Crystal	Space group	Case	Functional	Remark	Result	experiment
Ti4FeCoIn2	P-1	-	r²SCAN	-	average bond length from Fe to its 9 closest atoms 2.539 Å	-
Ti3Si4C7	R3m, #160	germanium replacing carbon (GeC) (site 3 of 7), 3.57% Ge	HSEsol	-	computed maximum gap around the Fermi energy 0.289 eV; computed E_LUMO − E_HOMO 0.289 eV	-
Ba2PtCu	R3m	(11-20) surface, 8.9 Å film	HSE06	-	work function 2.49 eV	-
In8P4As3Sb	P3m1	neutral P vacancy (site 3 of 4), 48-atom cell	HSE06	doubtful	net μ_spin per cell 0.500 μ_B; largest on-site spin moment 0.128 μ_B	-
Co2Cu2In3Sb3	P3m1, #156	gallium replacing cobalt (GaCo) (next to 1 Cu, 1 In and 6 Sb), 1 in 6	r2SCAN-L	-	electronic density of states near the Fermi level (within about 0.4 eV) 0.490 states/eV per atom	-
Pd8BiP3	Cm	-	PET-MAD-S 1.6 (machine-learned potential)	-	ΔHf -0.40 eV/atom	-
ordered Ba0.5Sr0.5PbO2	Cmmm, #65	-	HSE06	-	computed VBM–CBM gap 1.02 eV	-
ordered YSc0.5In0.5N2	Pmm2, #25	cadmium replacing indium (CdIn), 1 in 4	M05-2X	-	computed E_LUMO − E_HOMO 0.000 eV	-
NbSn2S6	R-3	neutral Li interstitial, 36-atom cell, from the pure elements	rVV10	-	defect formation enthalpy ΔHf -2.59 eV	-
LaFe	R-3m	(11-20) surface, 7.9 Å film	r²SCAN	doubtful	work function 2.99 eV	-
Mo3TiZr2N6	P312, #149	neutral zirconium antisite on the molybdenum site (ZrMo) (site 1 of 3), 36-atom cell	HSE06	-	electronic density of states near the Fermi level (within about 0.4 eV) 0.239 states/eV per atom	-
Nb2Zr3CN4	Cm, #8	hafnium replacing niobium (HfNb) (next to 3 C and 3 N), 1 in 6	r2SCAN+SOC	-	substitution energy E_sub -1.22 eV	-
Al4Pt4Mo2Nb	Cm, #8	neutral molybdenum vacancy (VMo) (next to 6 Al and 6 Pt), 33-atom cell	HSEsol	doubtful: the average over energy may be far from the value at the Fermi level itself, and can even change the other way	electronic density of states near the Fermi level (within about 0.4 eV) 0.340 states/eV per atom	-
Sn2AgCu3S4Se2	P1, #1	-	PET-OMAD-S (machine-learned potential)	-	ΔHf -0.30 eV/atom	-
OsAl	Pm-3m	-	r²SCAN	-	lattice parameter along the a axis 2.997 Å; ρ 13.40 g/cc; average distance from each atom to its closest neighbor 2.595 Å; shortest interatomic contact 2.595 Å	a = 3 Å (CsCl type, 298 K), density 13.288 g/cm³ (X-ray)
AlGa3NP3	P3m1, #156	zinc replacing gallium (ZnGa) (next to 1 N), 1 in 12	r2SCAN0	doubtful	computed maximum gap around the Fermi energy 0.213 eV; computed E_LUMO − E_HOMO 0.000 eV; net μ_spin per cell 0.001 μ_B; largest on-site spin moment 0.001 μ_B	-
Mg2Zn4S3Se3	Cm	neutral S vacancy (site 1 of 3), 24-atom cell, from the pure elements	LDA	doubtful: it includes the strain energy of another functional's geometry	defect formation enthalpy ΔHf 4.04 eV	-
TaCu2Al	P4/mmm	(110) surface, 4.0 Å film	optB88-vdW	-	work function 4.20 eV	-
GaNaSe2	I-42d, #122	-	LDA	-	atomic volume 25.2 Å³/atom	-
AlGa2Ni3(10-10) surface	P-3m1, #164	10.5 Å film	HSEsol	-	computed VBM–CBM gap 0.00 eV	-
Y2MgTe4(0 1 0) surface	C2/m, #12	4.3 Å film	r²SCAN	-	ionization potential (IP) 6.14 eV	-
Zr6PtPd	I4/mmm	(100) surface, 4.7 Å film	r2SCAN+D3(BJ)-ATM	doubtful	electronic density of states near the Fermi level (within about 0.2 eV) 0.919 states/eV per atom	-
AgCo3Ir2(11-20) surface	P3m1, #156	5.3 Å film	HSE06	-	largest on-site spin moment 2.239 μ_B	-
ZrSc3O6	P2_1/m, #11	neutral oxygen vacancy (VO) (site 2 of 6), 40-atom cell	TM	-	electronic density of states near the Fermi level (within about 0.4 eV) 0.117 states/eV per atom	-